{"formula": "dicobalt silicide", "sg": "Pnma, no. 62", "case": "tin at the cobalt position (Sn_{Co}) (site 1 of 2), substitution level 1/16", "xc": "DFT (r2SCAN)", "remark": "doubtful: it includes the strain energy of another functional's geometry", "substitution energy [eV]": 2.5}
{"formula": "H3CdSI3", "sg": "P1", "case": "sheet, 1 layer", "xc": "HSE06+D3", "cleavage energy [J/m²]": 0.1}